compound	system	theory	remark	result
a Ga dangling bond (backed by three As) near the interface of HfO2 on GaAs(110)	1.0 Å into the GaAs from interface 2, the lower (110) face of GaAs against HfO2, total charge 0, reaction: Ga• + HCl → Ga-Cl + H	r2SCAN+rVV10	one path at one site in one model; the released atom ends up bonded, not free; not checked against measurements	initial-state energy relative to the isolated neutral dangling bond and gas-phase HCl 0.70 eV; TS energy referenced to the separated reactants, neutral dangling bond and gas-phase HCl 0.87 eV; energy change from the isolated neutral dangling bond and gaseous HCl to the final state -0.36 eV
Si₂Ge≡Ge• centre near the SiO2/relaxed Si0.25Ge0.75(001) interface	1.4 Å into the Si0.25Ge0.75 from interface 1, total charge 0, reaction: Ge• + HCl → Ge-Cl + H	LC-ωPBE	one path at one site in one model; the released atom ends up bonded, not free; not checked against measurements	initial-state energy relative to the isolated neutral dangling bond and gas-phase HCl 0.75 eV; TS energy referenced to the separated reactants, neutral dangling bond and gas-phase HCl 2.04 eV; energy change from the isolated neutral dangling bond and gaseous HCl to the final state 0.67 eV
a Si dangling bond (backed by two Si and one O) near the interface of HfSiO4 on Si(001)	0.7 Å into the Si from interface 1, the upper (001) face of Si against HfSiO4, total charge 0, reaction: among the atoms of Si• + HCl, a step that breaks O-Hf and O-H and forms Si-H and Si-Cl	RPBE	one path at one site in one model; the start was held apart, and is no minimum; not checked against measurements	initial-state energy relative to the isolated neutral dangling bond and gas-phase HCl 1.40 eV
silicon dangling bond backed by one germanium, one oxygen and one silicon atom near the interface of HfO2/SiO2 on Si0.5Ge0.5(001) strained to the silicon lattice	0.7 Å into the Si0.5Ge0.5 from interface 1, the upper (001) face of Si0.5Ge0.5 against SiO2, total charge 0, reaction: Si• + HCl → Si-Cl + H	r2SCAN+rVV10	one path at one site in one model; the released atom ends up bonded, not free; not checked against measurements	initial-state energy relative to the isolated neutral dangling bond and gas-phase HCl 0.27 eV
a Si dangling bond (backed by two Si and one O) near the interface of HfO2 on Si(001)	0.4 Å into the Si from interface 1, the upper (001) face of Si against HfO2, total charge 0, reaction: Si• + HCl → Si-Cl + H	RPBE	one path at one site in one model; the released atom ends up bonded, not free; the start was held apart, and is no minimum; not checked against measurements	initial-state energy relative to the isolated neutral dangling bond and gas-phase HCl 1.64 eV